Computed values

DFT (r2SCAN) gives tetragonal Li22PdTe12 (P-4m2, no. 115) a shear modulus of 18 GPa and a modulus of elasticity in tension of 45 GPa.

DFT (r2SCAN) predicts that tetragonal LaTiN2 (P4/nmm, no. 129) has a min ω_opt(Γ) of 104 cm⁻¹ and a highest zone-centre vibrational wavenumber excluding the longitudinal-optical (LO) shift of 656 cm⁻¹.

DFT (r2SCAN) gives orthorhombic Ti7B3 (Pmn2_1, no. 31) a formation energy from the elements of -0.5 eV per atom.

DFT-PBEsol predicts that hexagonal Nd3Lu3CrSbTe (P-6, no. 174) has a shear modulus of 37 GPa and a modulus of elasticity in tension of 92 GPa.

G0W0 with spin-orbit coupling predicts that monoclinic LaBi5O9 (Cm, no. 8) has a theoretical band gap of 2.1 eV.

DFT (r2SCAN) gives orthorhombic BaMgS2 (Pnma, no. 62) a shear modulus of 28 GPa and a modulus of elasticity in tension of 71 GPa.

DFT (r2SCAN) gives hexagonal ScCr2Nb3N6 (P6_3/mcm, no. 193) a maximum atomic magnetic moment μ_max of 2.41 Bohr magnetons, a magnetization of 0.00 T, an absolute value of the spin polarization at EF of 0.00 % and an E(lowest non-FM order) − E(FM) of -20 meV per magnetic atom.

DFT (r2SCAN) predicts that orthorhombic Ta4C3 (Cmmm, no. 65) (non-spin-polarized) has a crystallographic density Dx of 14.62 g cm⁻³, a cohesive energy per atom of 8.47 eV per atom and a DOS at the Fermi level of 0.341 per eV per atom.

r2SCAN+U predicts that monoclinic YWO4 (P2/c, no. 13) has a cell volume per atom of 12 Å³ per atom.

r2SCAN+U predicts that monoclinic MgMo4O8 (C2, no. 5) has a net magnetization of 0.0 Bohr magnetons per atom.

r2SCAN+rVV10 predicts that monoclinic Rb12GaGe4NbS18 (Cm, no. 8) has a shear modulus of 8 GPa and a modulus of elasticity in tension of 20 GPa.

hybrid DFT (HSE06) predicts that hexagonal Ba2NbMoO6 (P6_3/mmc, no. 194) has a maximum atomic magnetic moment μ_max of 1.29 Bohr magnetons and a magnetization of 0.00 T.

diffusion Monte Carlo on cohesion (with LDA's fixed nodes) gives Mg4(CN2)N2 (Pnma) a DMC atomization energy per atom of 4.41 eV per atom.

r2SCAN+rVV10 predicts that monoclinic Tl4SnS3 (P2_1/c, no. 14) has a bulk modulus of 25 GPa.

r2SCAN+rVV10 gives AlTiS3 (P63/mmc) a cell volume per atom of 19 Å³ per atom.

r2SCAN+rVV10 gives FeP3N6 (Pna21) a theoretical lowest direct bandgap of 0.96 eV.

DFT (r2SCAN) predicts that C-type gallium metaphosphate has a shear modulus of 55 GPa and a modulus of elasticity in tension of 130 GPa.

r2SCAN, harmonic predicts that tetragonal Zr2Ge (I4/mcm, no. 140) has a lowest Γ-point optical phonon frequency (r2SCAN, negative if imaginary) of 131 cm⁻¹, a r2SCAN frequency of the highest-lying Γ phonon before the LO-TO correction of 257 cm⁻¹, a r2SCAN frequency of the softest cell-doubling mode (imaginary shown as negative) of 90 cm⁻¹, a frequency of the leading phonon instability in r²SCAN (negative, 0 if no mode is unstable) of 0 cm⁻¹, a highest phonon frequency calculated with r2SCAN of 257 cm⁻¹ and a mean vibrational frequency from the r²SCAN functional of 172 cm⁻¹.

DFT (r2SCAN) gives tetragonal SrCaSc2O5 (P4/mmm, no. 123) a formation energy from the elements of -3.3 eV per atom.

PBEsol+DMFT at 600 K with a fixed double counting, paramagnetic predicts that Hf2Nb2Fe4Ge3Si4 (Cmm2) has an Eg (DMFT, paramagnetic) of 0.0 eV, a DMFT mass enhancement of 2.70, a coefficient of the T-linear electronic heat capacity per formula unit in DMFT of 128.7 mJ/(mol K²), a largest single-axis instantaneous local moment from dynamical mean-field theory of 2.14 Bohr magnetons and a largest long-time local moment (z component, paramagnetic DMFT) of 1.40 Bohr magnetons.

DFT (r2SCAN) predicts that cubic Mn3Pd4Sn (Im-3m, no. 229) has a formation energy from the elements of -0.5 eV per atom.

PET-MAD, harmonic, on a structure that the potential relaxed and DFT didn't predicts that tetragonal Mg3W5Ag2 (P4/nmm, no. 129) has a lowest Γ-point optical phonon frequency from a machine-learned potential (negative if imaginary) of 7 cm⁻¹, a MLIP highest zone-center phonon frequency without the non-analytical correction of 291 cm⁻¹, a lowest phonon frequency at cell-doubling wavevectors from a machine-learning potential (negative if imaginary) of 2 cm⁻¹, an imaginary soft-mode frequency from an ML potential (most negative value, 0 if none) of 0 cm⁻¹, a MLIP maximum phonon frequency of 303 cm⁻¹ and an average vibrational frequency calculated with a machine-learned force field of 156 cm⁻¹.

DFT (r2SCAN) predicts that monoclinic La5Ni2 (C2/c, no. 15) has a formation energy from the elements of -0.2 eV per atom.

r2SCAN+rVV10 predicts that monoclinic YAl3Se6 (C2/c, no. 15) has a crystallographic density Dx of 4.26 g cm⁻³, an energy above the convex hull of competing phases of 33 meV per atom and a cohesive energy per atom of 4.44 eV per atom.

hybrid DFT (HSE06) gives tetragonal RbThTiS4 (P4/nmm, no. 129) a cell volume per atom of 26 Å³ per atom.

DFT (r2SCAN) gives monoclinic YCu2Si (P2_1/m, no. 11) a net magnetization of 0.0 Bohr magnetons per atom.

r2SCAN+rVV10 gives AuZn2In (Pmmn) a net magnetization of 0.0 Bohr magnetons per atom.

r2SCAN+rVV10 predicts that ZnGaSnSb3 (P21) (remark: without spin-orbit coupling) has a theoretical band gap of 0.2 eV.

DFT (r2SCAN) gives Li6O2(O2) (C2/m) a net magnetization of 0.0 Bohr magnetons per atom.

r2SCAN+rVV10 gives monoclinic FeSc2Te4 (C2/m, no. 12) a net magnetization of 0.0 Bohr magnetons per atom.

DFT (r2SCAN) predicts that orthorhombic BaAl2Ge (Pnma, no. 62) has a crystallographic density Dx of 4.41 g cm⁻³, an energy above the convex hull of competing phases of -5 meV per atom, a cohesive energy per atom of 3.74 eV per atom and a DOS at the Fermi level of 0.10 per eV per atom.

r2SCAN+DMFT at 600 K gives cubic NbV2O7 (Pa-3, no. 205) a minimum of the magnetic-ion character at the VBM and at the CBM (DMFT, 0 if gapless or if the gap is set by a wide band) of 0.00 %.